Compound & Symmetry & Case & Method & Remark & Result \\
\hline
SrCuNiF6 & C2 & (100) surface, 8.1 Å film & HLE16 & - & net spin moment 0.33 μB/atom \\
orthorhombic BaLaGe$_2$ & Cmcm, #63 & - & HSE & - & calculated bandgap energy 0.00 eV \\
trigonal La$_3$CrAl$_3$Ge$_2$ & P31m, #157 & neutral chromium antisite on the aluminum site, 27-atom supercell, elemental reference states & GGA-PBEsol & doubtful & ΔE$_f$ 1.57 eV \\
Ta3B2 & P4/mbm & Au substituting for Ta (12-fold site), 1 in 18 & r2SCAN+SOC & - & substitution energy E$_{sub}$ 1.74 eV \\
rhombohedral ordered In$_{0.25}$Ga$_{0.75}$P$_{0.5}$As$_{0.5}$ & R3m, #160 & neutral arsenic antisite on the phosphorus site (site 3 of 4), 48-atom supercell, elemental reference states & r²SCAN & - & ΔE$_f$ 0.04 eV \\
trigonal SnNi$_2$S$_3$ & P$\bar{3}$m1, #164 & - & HSE & doubtful & maximum local spin moment 1.526 Bohr magnetons \\
monoclinic ordered YAgTe$_{0.5}$S$_{1.5}$ & Cm, #8 & - & GGA-PBEsol & - & hole effective mass (harmonic mean over directions) 0.446 m_e; VRH shear modulus G 28.44 GPa; polycrystalline Young's modulus (Hill) 74.54 GPa; maximum phonon frequency at Γ (simulation cell) 303.2 cm⁻¹; ΔH$_{mix}$ relative to YAgS$_2$ (P$\bar{4}$21m) and YAgTe$_2$ (P$\bar{4}$21m) 22.38 meV/atom; Poisson's ratio from the Hill-averaged bulk and shear moduli 0.310 \\
tetragonal ordered Mg$_{0.5}$Hg$_{0.5}$SiP$_2$ & I$\bar{4}$, #82 & - & HSE12s & - & calculated widest gap in the density of states around E$_F$ 2.130 eV; calculated ε(lowest unoccupied) − ε(highest occupied) 2.130 eV \\
triclinic ScHf$_5$N$_5$ & P$\bar{1}$, #2 & neutral hafnium vacancy (site 3 of 3), supercell size: 33 atoms & r2SCAN+SOC & - & density of states within about 0.4 eV of the Fermi energy 0.296 states/eV per atom \\
orthorhombic FrRbSb$_3$ & Fmmm, #69 & neutral rubidium antisite on the francium site, 30-atom supercell, elemental reference states & r²SCAN & - & ΔE$_f$ 0.05 eV \\
monoclinic CaPd$_6$Sn$_6$ & C2/m, #12 & indium replacing tin (site 2 of 3), on 1 of 12 sublattice sites & r²SCAN & - & unit-cell edge length a 10.56 Å; lattice constant b 9.884 Å; c-axis length 5.733 Å; average nearest-neighbor distance at the 6-coordinate dopant site 2.791 Å; change in cell volume per atom -0.141 % \\
monoclinic ordered PbS$_{0.25}$Se$_{0.75}$ & P2$_1$/m, #11 & - & PET-OMAD-S (machine-learned potential) & without LO-TO splitting & highest-frequency Γ mode without LO–TO splitting 171 cm⁻¹ \\
orthorhombic Ga$_3$AlNP$_3$ & Pmm2, #25 & silicon replacing gallium (site 3 of 3), on 1 of 12 sublattice sites & r²SCAN & - & substitution energy E$_{sub}$ 1.20 eV \\
monoclinic Zr$_2$WTiTe$_8$ & C2/m, #12 & - & HSE & - & density of states within about 0.4 eV of the Fermi energy 0.402 states/eV per atom \\
U3Cu4Ge4 & C2/m & As substituting for Ge (6-fold site), 1 in 12 & GGA-PBEsol & - & substitution energy E$_{sub}$ -0.20 eV \\
trigonal Sn$_3$Ge$_8$Si & P3m1, #156 & - & r²SCAN & - & unit-cell edge length a 4.147 Å; c-axis length 20.56 Å \\